First-principles data

1. TiPtP in #62: DFT-r2SCAN density of states at the Fermi level 0.22 per eV per atom
2. Cu₂Cr₃TiSe₈ in #166: DFT-r2SCAN occupation n_3d per Cu atom 9.7, centre of gravity of the occupied Cu 3d states with respect to the Fermi energy -2.15 eV, occupation n_3d per Cr atom 4.7, centre of gravity of the occupied Cr 3d states with respect to the Fermi energy -2.16 eV, occupation n_3d per Ti atom 2.6, centre of gravity of the occupied Ti 3d states with respect to the Fermi energy -2.79 eV
3. C₂₄H₃₅I₂NO₅ in #1: r2SCAN+rVV10 shifted to the HSE06 gap index of refraction at 30° to the b-axis for a wavelength of 589 nm 1.63, n at 589 nm along the indicatrix axis 23° from the crystallographic c axis 1.69, refractive index at 589 nm in a direction 35° from the a axis 1.81
4. SrNi₂F₆ in #162: DFT-HSE06 computed direct gap Eg^dir 6.34 eV
5. Mg₂ZrNi in #99: DFT-r2SCAN average net Bader charge per Mg atom 0.97 e, average net Bader charge per Zr atom 0.14 e, average net Bader charge per Ni atom -2.08 e
6. Y₆NiBi₂ in #189: r2SCAN+rVV10 occupation n_4d per Y atom 2.1, centre of gravity of the occupied Y 4d states with respect to the Fermi energy -1.69 eV, occupation n_3d per Ni atom 8.8, centre of gravity of the occupied Ni 3d states with respect to the Fermi energy -1.94 eV, occupation n_6s per Bi atom 1.6, centre of gravity of the occupied Bi 6s states with respect to the Fermi energy -11.46 eV
7. CsCrP2O7 in P21/c: r2SCAN+U 46 component of the elastic stiffness tensor in Voigt notation -1.7 GPa
8. ScMgGe in P-62m: DFT-r2SCAN ε″ (interband, 3 eV) 19, ε″ (interband, 5 eV) 9.8
9. Tl5Cd2Cl12 in C2/m: r2SCAN+rVV10 occupation n_6s per Tl atom 1.7, centre of gravity of the occupied Tl 6s states with respect to the Fermi energy -3.67 eV, occupation n_6p per Tl atom 0.9, occupation n_4d per Cd atom 10, centre of gravity of the occupied Cd 4d states with respect to the Fermi energy -7.42 eV, occupation n_3p per Cl atom 5.5
10. CsGaSnTe₃ in #63: r2SCAN+rVV10 centre of gravity of the occupied Sn 5s states with respect to the Fermi energy -5.94 eV, occupation n_5p per Sn atom 1.9, occupation n_5s per Te atom 1.7, centre of gravity of the occupied Te 5s states with respect to the Fermi energy -11.31 eV, occupation n_5p per Te atom 4.5, centre of gravity of the occupied Te 5p states with respect to the Fermi energy -2.72 eV
11. LiOH·H₂O in #12: DFT-HSE06 computed direct gap Eg^dir 6.97 eV, computed band gap including spin-orbit coupling 6.80 eV
12. Sr5Mn2N6 in C2/c: DFT-HSE06 computed energy band gap 1.51 eV
13. NiSb(PO4)2 in P21/m: r2SCAN+U 11 component of the elastic stiffness tensor in Voigt notation 118 GPa, 12 component of the elastic stiffness tensor in Voigt notation 35.8 GPa, 13 component of the elastic stiffness tensor in Voigt notation 25.5 GPa, 22 component of the elastic stiffness tensor in Voigt notation 110 GPa, 23 component of the elastic stiffness tensor in Voigt notation 20.6 GPa, 33 component of the elastic stiffness tensor in Voigt notation 117 GPa
14. MnPd₆Sb₂ in #12: DFT-r2SCAN cell volume per atom 16.3 Å³/atom
15. TiWCr₄ in #216: DFT-r2SCAN ε″ (interband, 3 eV) 25, ε″ (interband, 5 eV) 13
16. Sc₄MgAl₃ in #123: DFT-r2SCAN plasma energy ħω_p 3.65 eV, Fermi-surface rms average of vF 4.43 ×10⁵ m/s, product of electrical resistivity ρ and carrier mean free path λ 17.3 ×10⁻¹⁶ Ω m², min. plasma freq. 3.64 eV, highest plasma frequency ωp in any direction 3.67 eV, figure of merit ρλ along the optimal transport axis 17.0 ×10⁻¹⁶ Ω m²
17. ScIrCuIn in #216: DFT-r2SCAN bare Drude plasma energy 5.56 eV, first (lowest) plasmon energy 13.16 eV, Q_LSP (−ε′/ε″) at 633 nm 0.01, solar energy absorption of an opaque layer 42 %, fraction of daylight transmitted by a 10-nm-thick film 35 %, avg. Im ε_inter for λ from 800 to 2500 nm 23
18. HgPdRh₂O₆ in #65: DFT-r2SCAN occupation n_5d per Hg atom 9.9, centre of gravity of the occupied Hg 5d states with respect to the Fermi energy -5.64 eV, occupation n_4d per Pd atom 8.4, centre of gravity of the occupied Pd 4d states with respect to the Fermi energy -2.58 eV, occupation n_4d per Rh atom 7.0, centre of gravity of the occupied Rh 4d states with respect to the Fermi energy -3.04 eV
19. Ti₃NbRu₄ in #47: DFT-r2SCAN avg. Bader vol. (Ti) 9.2 Å³, avg. Bader vol. (Nb) 12.9 Å³, avg. Bader vol. (Ru) 19.4 Å³
20. Li₄TiSnO₆ in #5: DFT-r2SCAN occupation n_2p per O atom 5.1, band center ε_2p − E_VBM of occupied O states -1.73 eV
21. Y6MnBr10 in P-1: r2SCAN+rVV10 energy above the convex hull 48 meV per atom, cohesive energy 4.29 eV per atom, density 4.44 g/cc
22. Ra₅Po₄S in #71: r2SCAN+rVV10 energy above the convex hull 38 meV per atom, cohesive energy 3.95 eV per atom, density 7.11 g/cc, formation energy with SOC -1.753 eV per atom
23. YAu₆Zn₆ in #191: DFT-r2SCAN density of states at the Fermi level 0.24 per eV per atom
24. rhombohedral SmOF: DFT-HSE06 (remark: 4f levels left out) computed energy band gap 6.24 eV
25. ErCoIn₅ in #123: DFT-r2SCAN density of states at the Fermi level 0.32 per eV per atom
26. LiCaCoF₆ in #15: r2SCAN+U energy above the convex hull 7 meV per atom, density 3.33 g/cc
27. Hf₂CoIrBi₂ in #6: DFT-r2SCAN hole effective mass along [010] 0.39 m0, effective mass of holes at 5° to the bc-plane normal 0.56 m0, hole mass 5° off the c-axis 2.2 m0
28. K₂C₃O₃N₃H in #63: DFT-r2SCAN size of the H NMR quadrupolar coupling CQ 0.206 MHz, highest pure quadrupole resonance frequency of hydrogen 0.164 MHz
29. Rb₂C₆O₄Br₂·2H₂O in #14: r2SCAN+rVV10 me* 12.00 m0
30. ScWN3 in R3c: DFT-r2SCAN avg. Bader vol. (Sc) 8.9 Å³, avg. Bader vol. (W) 10.0 Å³, avg. Bader vol. (N) 13.0 Å³
31. Li5RhO4 in P2/m: r2SCAN shifted to the HSE06 gap static refractive index n(0) 2.00, optical dielectric constant 4.02, n(589 nm) 2.07, long-wavelength birefringence 0.101, birefringence Δn at 589 nm 0.115, constringence 21
32. Tl₄HgCl₄ in #87: DFT-r2SCAN Eg (r2SCAN, no SOC) 2.33 eV